First-principles data

Within r2SCAN+rVV10, Mo(CO)6 adsorbed on a full inhibitor layer of butanethiol (bound by BuSH → C4H9S* + ½ H2; 5.9 per nm²), less one molecule per cell, on clean molybdenum (110) surface (surface cell area 1.54 nm²) is found to have a nearest-neighbour distance from the molecule's O to inhibitor H of 2.54 Å, a vertical distance of the precursor's Mo above the undisturbed layer's highest heavy atom of 2.2 Å and a Bader net charge of the adsorbate of -0.15 e.

Within PBEsol, the band of the Si-O stretch of OH bonded to Si (mixed with the motion of the slab's own bonds; bend of OH bonded to Si; one mode per cell) at the reacting site after the step O-H* + O-SiCl3* → (O)2SiCl2* + HCl (earlier: SiCl4 binds at O-H and loses Cl as HCl) on amorphous SiO2 with 4.1 OH per nm² (1.5 nm² cell) (remark: not checked against measurements; one small patch, and a learned potential made the glass; the product may have lower forms; rough, from few k-points) is found to have an infrared band strength per cell, summed over the two in-plane axes of 310 km/mol.

An In atom (with a share of the trapped electrons; neighbours O at 2.17, 2.22 and 2.27 Å; nearest metal Zn at 2.80 Å; 4.38 Å from the defect) at interstitial H (charge -1; as a hydroxyl; nearest metals Zn at 2.4 Å, Zn at 2.4 Å, Zn at 2.6 Å, Zn at 2.8 Å and Zn at 2.9 Å) in amorphous In-Zn-O with In:Zn = 1:5 was studied in r2SCAN (remark: a learned potential made the glass; it may ionize in a larger cell; metals trap two of the electrons, and in HSE06 such forms are almost never as stable as charge +1; includes a lasting rearrangement of the glass), where its gain ΔNs in sphere-integrated s-state occupation, referenced to the same atom in the defect-free system equals 0.22.

The intrinsic stacking fault on (111) in InP (space group F-43m) (with 2×10²⁰ free electrons per cm³) was studied in HSE06 on r2SCAN geometries (remark: not checked against measurements), where its fault energy per unit area equals 19.4 mJ/m².

Within LC-ωPBE-D3(BJ)/SMD//B3LYP-D4, Si–Ge oxidation by HO₂⁻(aq) in SiGe modeled as the SiH₂(OH)-Ge(SiH₃)₃ cluster (1 M etchant, +3 explicit H2O, multi-step oxidation) (remark: this method missed its lab check) is found to have a Gibbs free energy of the reactant complex relative to the separated reactants at 25 °C of -8.0 kJ mol⁻¹, a Gibbs free energy of the first transition state (Si-O bond formation) relative to the separated reactants at 25 °C of 27.7 kJ mol⁻¹, a ΔG(INT) vs. separated reactants (adduct, 25 °C) of 3.8 kJ mol⁻¹, a G(TS2) − G(separated reactants) at 25 °C (TS2: Ge–O formation, Si–Ge and O–O cleavage, H transfer) of 37.2 kJ mol⁻¹ and a ΔG of the product complex vs. separated reactants (25 °C) of -433.2 kJ mol⁻¹.

The reaction Hf(NH2)3* + F* + NH3(g) → Hf(NH2)4* + HF(g) at a top Hf atom (originally bonded to already come out onto the surface, 6.3 Å from its site, and has 6 F) on fluorinated m-HfO₂(1̄11) with 18.3 F/nm² (after surface restructuring, in a cell of 1.31 nm²) was studied in r2SCAN+rVV10 (remark: not checked against measurements; the surface has many rebuilt forms, and lower ones may exist; the surface is metastable, as it has a lower form), where its ligand uptake energy (negative = exothermic) equals 1.05 eV.

The reaction C2H4(g) → C2H4* (addition to dangling bonds; one C atom bonds to each site) at the two atoms of one dimer (bare Si and bare Si) on otherwise hydrogen-covered silicon (001)-(2×1) surface (2.36 nm² supercell) was studied in r2SCAN+rVV10 (remark: not checked against measurements), where its ΔE_ads before reaction (negative if bound) equals -0.67 eV and its reaction energy with the separated reactants as the zero of energy, to the product equals -2.42 eV.

Within rev-vdW-DF2, bromine adatom layer on the aluminum-terminated Al₃Ta(110) surface (supercell area of 1.4 nm²) (remark: not checked against measurements; the surface itself rearranges; at best metastable in rev-vdW-DF2; may be far too high, as forms that rebuild the surface were set aside) is found to have an average formation energy per adsorbate with respect to Br₂ gas, 9.3 adsorbates/nm² of -1.74 eV.

A Zn atom (bonded to 3 O; to 4 O without the defect; 2.19 Å from the defect) at an O vacancy (charge 0; the missing O was bonded to 4 Zn; nearest metals Zn at 1.5 Å, Zn at 1.9 Å, Zn at 2.2 Å, Zn at 2.3 Å and Zn at 3.3 Å) in amorphous In-Zn-O with In:Zn = 1:3 was studied in HSE06 on r2SCAN geometries (remark: such values missed their lab check; a learned potential made the glass; includes a lasting rearrangement of the glass), where its ⁶⁷Zn quadrupolar coupling constant C_Q equals -15.2 MHz.

the second intermediate in the aqueous cleavage of the Ge-Ge bond of GeH2F-GeH3 (a cluster model of germanium) by HF2⁻ (3 further explicit waters, etchant at 1 mol/L, associative path; at this point: with the bond broken and a new group on the center) was studied in ωB97M-V/SMD//B3LYP-D4, where its IAO atomic charge at the Ge centre equals 1.28 e and its intrinsic atomic orbital (IAO) charge of the departing germanium equals -0.32 e.

A Zn atom (bonded to 4 O; 3.97 Å from the defect) at an O vacancy holding one H (charge -1; as H on metal; the missing O was bonded to 2 In and 2 Zn; nearest metals Zn at 1.8 Å, In at 2.0 Å, Zn at 2.3 Å, In at 2.7 Å and In at 3.7 Å) in amorphous In-Ga-Zn oxide (In:Ga:Zn = 5:1:6) was studied in HSE06 on r2SCAN geometries (remark: such values missed their lab check; a learned potential made the glass; it may ionize in a larger cell; metals trap two of the electrons, and in HSE06 such forms are almost never as stable as charge +1), where its ⁶⁷Zn quadrupolar coupling constant C_Q equals -23.7 MHz.

Within rev-vdW-DF2//r2SCAN+rVV10, the reaction Mg(HCOO)2* → Mg vacancy + Mg(HCOO)2(g) at a top Mg atom (originally bonded to 5 F) on MgF2(110) (1.58 nm² cell) (remark: not checked against measurements; a state may be metastable) is found to have an etch product desorption energy of 4.66 eV.

Within HSE06-D3(BJ)//r2SCAN+rVV10, the reaction MoCl4* + H2 → MoHCl3* + HCl on Cu2O(100) with 5.6 bridging OH per nm² (a model of copper's native oxide), carrying the product of O-H* + MoCl5 → O-MoCl4* + HCl (surface cell area 1.43 nm²) (remark: not checked against measurements; its electronic state is in doubt) is found to have a ΔE, separated reactants → adsorbed products of 0.96 eV, a ΔE, separated reactants → separated products of 1.30 eV and an energy of desorption of the volatile product of 0.34 eV.

Within r2SCAN-D4//ωB97X-D3(BJ), gaseous Mo(PhEt)⁻ (doublet, anion of: (ethylbenzene)molybdenum) is found to have an electronic energy difference E(quartet) − E(doublet) of 0.20 eV.

interfacial Al in a coherent heterostructure of Cu(111) and two h-BN layers (1 solute per 0.66 nm², 1:1 surface unit cell match, twist angle 0°, BN strain 0.7% and 0.7%) was studied in r2SCAN+rVV10 (remark: not checked against measurements; an idealized interface, with no sites tried inside the BN), where its solute binding energy at the most stable site relative to a substitutional site in bulk Cu, negative if bound equals -0.09 eV.

m-phase Hf₀.₅Zr₀.₅O₂ (P21/c) with a cerium content of 6.25% of all cations (coherent with the (001) plane of the polar phase at -1% biaxial strain, in its own most stable orientation, one SQS supercell (Hf₁₅Zr₁₅Ce₂O₆₄)) was studied in r2SCAN (remark: not checked against measurements), where its short lattice constant of the pseudocubic cell equals 5.028 Å, its intermediate-length cell edge in the pseudocubic setting equals 5.233 Å and its length of the longest pseudocubic cell edge equals 5.363 Å.

Within r2SCAN, an extra Ru atom in amorphous Y2Si2O7 (Fermi level at mid-gap) (remark: not checked against measurements; a learned potential made the glass) is found to have an energetically favored charge state of 2 e.

An O atom (bonded to 1 In, 2 Ga and 1 Zn; 3.14 Å from the defect) at interstitial H (charge -1; as H on metal; nearest metals Zn at 1.7 Å, Ga at 1.8 Å, Zn at 2.2 Å, Ga at 2.9 Å and Ga at 3.1 Å) in low-density amorphous structure of InGaZnO₄ at 5.53 grams per cubic centimetre was studied in r2SCAN (remark: not checked against measurements; a learned potential made the glass; usually not the lowest form at this charge; without the cell's charged background, about 0.2 eV higher per unit of positive charge; with the core hole its sign may differ), where its ΔEB(O 1s, initial state) with respect to the pristine-film O average equals 0.17 eV and its initial-state contribution to the O 1s binding energy shift, referenced to the same atom with no defect present equals -0.03 eV.

the gas-phase reaction Bi(NCO)3 → Bi(NCO)2 + NCO was studied in PBE0-D3(BJ), where its d_reactant(Bi-N), leaving ligand equals 2.124 Å, its total Wiberg-Mayer bond order to the leaving ligand equals 0.72, its relaxed force constant of the cleaved bond, before cleavage equals 216 N/m, its total Bader charge of the departing ligand in the reactant complex equals -0.59 e and its bond snapping energy (electronic, unrelaxed fragments) equals 321 kJ mol⁻¹.

Within ωB97M-V/SMD//B3LYP-D4, Ge cluster model GeF₃-GeH₃ undergoing Ge-Ge oxidation by peroxyacetic acid in water (1 M etchant, +3 explicit H2O, multi-step oxidation) (remark: this method missed its lab check) is found to have a reactant complex (RC) electronic energy relative to infinitely separated reactants of -29.6 kJ mol⁻¹, an electronic energy of the first transition state relative to the separated reactants (Ge-O forms, Ge-Ge breaks and H transfer) of -18.8 kJ/mol, an electronic energy of the first intermediate relative to the separated reactants (with the bond broken and nothing in its place) of -48.0 kJ/mol, an electronic energy change from the isolated reactants to transition state 2 (hydrogen transfer) of -44.8 kJ mol⁻¹, an electronic energy of the second intermediate relative to the separated reactants (with the bond broken and nothing in its place) of -45.2 kJ/mol and an electronic energy of the third intermediate relative to the separated reactants (with the bond broken and nothing in its place) of -59.9 kJ/mol.

gaseous W(C6H6)2⁺ (doublet, cation of: bis(benzene)tungsten) was studied in ωB97X-D3(BJ), where its ZPVE equals 5.636 eV.

the aqueous reaction between the OH⁻ anion and Ge(OH)₃-F that breaks the Ge–F bond (3 additional explicit water molecules, 1 M etchant, associative mechanism) was studied in PBE0-D3(BJ)/SMD//B3LYP-D4 (remark: this method missed its lab check; the change with temperature is unreliable), where its log10 of the Eyring rate constant per bond (s⁻¹) at 80 °C and 1 M etchant equals 8.7.

A surface Ru atom (bonded to 6 Al and 4 Ru, and to N of the adsorbate; 0.2 Å above the adsorbate-free surface's top heavy atom) beside intact adsorbed NF3 on bare RuAl(110) (coverage 1.00 per nm²) was studied in PBEsol ΔSCF on r2SCAN+rVV10 geometries (remark: its lab check passed, but had no case like this; its calibration, in a metal, may not carry over; at best metastable, as a reacted form is lower), where its binding energy of the Ru 3d5/2 photoemission line (zero at the Fermi level, calibrated using one measured line) equals 279.02 eV.

Within scalar-relativistic CCSD(T), an isolated Ca⁰–Ga⁰ atom pair (unrestricted formalism, lowest electronic state obtained) (remark: unlike r2SCAN's) is found to have an excess of α over β electrons at an interatomic distance of 1 Å of 1, an excess of α over β electrons at an interatomic distance of 1.6 Å of 3 and an excess of α over β electrons at an interatomic distance of 2.6 Å of 1.

Within optB88-vdW//rev-vdW-DF2, the reaction Ru(CH3)Cp(CO)2(g) + 5 NH3(g) → Ru(s) + 5 HCN(g) + 2 CO(g) + 7 H2(g) + CH4(g) (remark: this method missed its lab check, putting depositions too far uphill) is found to have a ΔE_rxn (electronic) of 10.44 eV, a reaction free energy at 200 °C with each gas at 1 bar of 2.80 eV, a reaction free energy at 300 °C with each gas at 1 bar of 1.59 eV and a reaction free energy at 400 °C with each gas at 1 bar of 0.36 eV.

Within r2SCAN, a Zn atom (bonded to 4 O; to 5 O without the defect; 2.29 Å from the defect) at an O vacancy holding two H (charge 0; as two H on metals; the missing O was bonded to 2 Ga and 2 Zn; nearest metals Zn at 1.8 Å, Ga at 2.0 Å, Ga at 2.1 Å, Zn at 2.3 Å and Ga at 3.3 Å) in amorphous Ga-Zn-O with Ga:Zn = 5:1 (remark: not checked against measurements; a learned potential made the glass; with the core hole its sign may differ) is found to have a ΔEB(Zn 1s, initial state) with respect to the pristine-film Zn average of 0.24 eV and an initial-state contribution to the Zn 1s binding energy shift, referenced to the same atom with no defect present of 0.28 eV.

Within HSE06 on r2SCAN geometries, an O atom (bonded to 1 In, 1 Ga and 1 Zn; 3.29 Å from the defect) at an O vacancy (charge +2; the missing O was bonded to 1 In and 2 Zn; nearest metals In at 2.3 Å, Zn at 2.6 Å, Zn at 2.9 Å, Zn at 2.9 Å and Zn at 3.1 Å) in amorphous In-Ga-Zn oxide (In:Ga:Zn = 1:3:6) (remark: such values missed their lab check; a learned potential made the glass) is found to have an oxygen-17 quadrupolar coupling C_Q of 5.77 MHz.

Within HSE06-D3(BJ)//r2SCAN+rVV10, the reaction La* + F* + Hdmae(g) → La(dmae)* + HF(g) (dmae = 2-dimethylaminoethoxide) at a top La atom (originally bonded to 9 F) on LaF3(0001) (1.33 nm² cell) (remark: not checked against measurements) is found to have a ligand uptake energy (negative = exothermic) of -0.33 eV.

the gas-phase dissociative electron attachment e⁻ + MoBr2(CO)4 → MoBr(CO)4 + Br⁻ was studied in r2SCAN-D4//ωB97X-D3(BJ) (remark: not checked against measurements), where its reaction threshold energy from thermochemistry at 0 K equals -0.83 eV.

the WCl + Br⁺ + 2e⁻ channel in the electron ionization of gas-phase WClBr was studied in r2SCAN-D4//ωB97X-D3(BJ) (remark: not checked against measurements; a ground state's spin is unsure), where its reaction threshold energy from thermochemistry at 0 K equals 15.76 eV.

the aqueous oxidation of the Si-H bond of Si(SiH3)(CH3)(OH)-H (a cluster model of silicon with carbon) by peracetic acid (1 M etchant, +3 explicit H2O, multi-step oxidation) was studied in LC-ωPBE-D3(BJ)/SMD//B3LYP-D4 (remark: this method missed its lab check; the change with temperature is unreliable; a lower path may exist), where its log10 of the Eyring rate constant per bond (s⁻¹) at 80 °C and 1 M etchant equals -9.3.

Within r2SCAN + harmonic transition-state theory, diffusion of interstitial P in AlTi (space group P4/mmm, tetragonal) (fastest diffusion direction [001], 1 bar P2, dilute limit assumed, compound formation neglected) (remark: not checked against measurements; run without spin, though r2SCAN would give the crystal moments) is found to have a log10 P (permeability in atoms/m/s, T = 100 °C) of -5.3, a log10 P (permeability in atoms/m/s, T = 400 °C) of 5.2 and a log10 P (permeability in atoms/m/s, T = 800 °C) of 10.1.